Computed values

[DD-PBE0 on HSE06 geometries] cubic boron nitride, N vacancy defect (Vac_N), charge +2, spin 1/2, about Td symmetry, nucleus: B with 4 N at 1.55 to 1.57 Å, 2.57 Å from the atom with the most spin, mean of 12 alike: isotropic ¹¹B hyperfine coupling constant = 2.51 MHz, ¹¹B anisotropic hyperfine constant b (A∥ = a + 2b) = 0.67 MHz, site spin magnetisation (Voronoi-cell integration) = 0.003 electrons